With r2SCAN+rVV10, we obtain for a P monomer on Al(100) a nearest Al neighbor distance in the transition-state geometry of the most favorable hop of 2.29 Å, a saddle-point height over the outermost atom of the clean surface, lowest-energy hopping path of 1.68 Å and a Hirshfeld spin moment (absolute value) of the diffusing adatom at the top of the lowest hopping barrier of 0.00 μB.